Computed values

HSE06 predicts that the point defect Pd_i in 2H-MoSe2 [P6_3/mmc] (remark: this charge state isn't settled) has a closest palladium–selenium distance, charge state +1 of 2.33 angstrom.